1. reaction NiCp(NO)(g) + 5 H2O2(g) → Ni(s) + 5 CO2(g) + 15/2 H2(g) + NO(g): RPBE//rev-vdW-DF2 (remark: this method missed its lab check, putting depositions too far uphill) electronic energy change of the reaction, ΔE -12.86 eV, free energy change of the reaction at 200 °C, 1 bar of each gas -18.52 eV, free energy change of the reaction at 300 °C, 1 bar of each gas -19.40 eV, free energy change of the reaction at 400 °C, 1 bar of each gas -20.29 eV